Simulation summary

Calculations on the reaction CH4* → CH3* + H* on Si-terminated IrSi(011) (axes b < a < c) precovered with 8.9 CH3 per nm² (1.57 nm² cell) with harmonic transition-state theory on optB88-vdW//rev-vdW-DF2 (remark: the same calculation in rev-vdW-DF2 missed its lab check on clean surfaces' barriers; the layer has a lower arrangement that the search missed; counts from the reactant's rearranged layer; the top may be too high, as its layer is in a higher form than the reactant's) yield a log10(k_rev/s⁻¹) at 300 °C, per site at unit coverages of 1.5 and a log10 of the probability of reaction per impinging gas molecule at 300 °C, provided the layer does not block it of -18.9.
With r²SCAN, we obtain for a Zn atom (bonded to 4 O; 3.49 Å from the defect) at interstitial H (charge +1; as a hydroxyl; nearest metals Zn at 2.3 Å, Zn at 2.3 Å, Zn at 2.6 Å, Zn at 2.6 Å and Zn at 2.7 Å) in amorphous In-Zn-O with In:Zn = 1:5 (remark: not checked against measurements; a learned potential made the glass; without the cell's charged background, about 0.2 eV higher per unit of positive charge; with the core hole its sign may differ) an initial-state contribution to the Zn 1s binding energy shift from the average over Zn atoms in the defect-free film of 0.19 eV and a Zn 1s binding energy shift in the initial-state approximation, relative to the same atom without the defect of -0.15 eV.